First-principles data

A neutral B atom on Ga's site in 2×2 Ga adatom structure of clean GaN(0001) (1.05 nm² simulation cell) was studied in HSE06-D3(BJ)//r2SCAN+rVV10 (remark: r2SCAN+rVV10 missed its lab check), where its segregation energy from the fifth atomic layer to an adatom's place (negative if favourable) equals 0.89 eV, its segregation energy from the fifth atomic layer to the top atomic layer (a site that bears an adatom) (negative if favourable) equals -0.49 eV, its segregation energy from the fifth atomic layer to the top atomic layer (a threefold site) (negative if favourable) equals -0.80 eV and its energy change on moving the solute from the fifth to the third atomic layer (negative if favourable) equals -0.23 eV.
A neutral Ga atom on Al's site in clean AlN(0001)-2×2 with Al adatoms (1.00 nm² cell) was studied in RPBE//r2SCAN+rVV10 (remark: r2SCAN+rVV10 missed its lab check), where its segregation energy from the fifth atomic layer to an adatom's place (negative if favourable) equals -2.45 eV, its segregation energy from the fifth atomic layer to the top atomic layer (a site that bears an adatom) (negative if favourable) equals -0.83 eV, its segregation energy from the fifth atomic layer to the top atomic layer (a threefold site) (negative if favourable) equals -0.4 eV and its segregation energy from the fifth atomic layer to the third atomic layer (negative if favourable) equals -0.03 eV.
A neutral Ge atom on Ga's site in clean GaN(0001)-2×2 with Ga adatoms (1.05 nm² cell) was studied in RPBE//r2SCAN+rVV10 (remark: r2SCAN+rVV10 missed its lab check; the polar slab has an unscreened field), where its segregation energy from the fifth atomic layer to an adatom's place (negative if favourable) equals -1.48 eV, its segregation energy from the fifth atomic layer to the top atomic layer (a threefold site) (negative if favourable) equals -0.50 eV and its energy change on moving the solute from the fifth to the third atomic layer (negative if favourable) equals -0.39 eV.
A neutral P atom on As's site in bare GaAs(111)B surface in its (2×2) phase (1.66 nm² simulation cell) was studied in r2SCAN+rVV10 (remark: this method missed its lab check), where its segregation energy from the fifth atomic layer to an adatom's place (negative if favourable) equals 0.28 eV, its segregation energy from the fifth atomic layer to the top atomic layer (a site that bears an adatom) (negative if favourable) equals 0.05 eV, its segregation energy from the fifth atomic layer to the top atomic layer (a threefold site) (negative if favourable) equals 0.18 eV and its energy change on moving the solute from the fifth to the third atomic layer (negative if favourable) equals -0.08 eV.
Within RPBE//r2SCAN+rVV10, a neutral In atom on Al's site in clean 2×2-reconstructed AlN(0001) with aluminum adatoms (computational cell spanning 1.00 nm^2) (remark: r2SCAN+rVV10 missed its lab check) is found to have a segregation energy from the fifth atomic layer to an adatom's place (negative if favourable) of -3.91 eV, a segregation energy from the fifth atomic layer to the top atomic layer (a site that bears an adatom) (negative if favourable) of -1.89 eV, a segregation energy from the fifth atomic layer to the top atomic layer (a threefold site) (negative if favourable) of -1.94 eV and a segregation energy from the fifth atomic layer to the third atomic layer (negative if favourable) of -0.11 eV.
Within r2SCAN+rVV10, a neutral Zn atom on Ga's site in 2×2 Ga adatom structure of clean GaN(0001) (1.05 nm² simulation cell) (remark: this method missed its lab check; the polar slab has an unscreened field) is found to have a segregation energy from the fifth atomic layer to an adatom's place (negative if favourable) of -0.43 eV, a segregation energy from the fifth atomic layer to the top atomic layer (a site that bears an adatom) (negative if favourable) of -0.53 eV, a segregation energy from the fifth atomic layer to the top atomic layer (a threefold site) (negative if favourable) of -0.67 eV and an energy change on moving the solute from the fifth to the third atomic layer (negative if favourable) of -0.21 eV.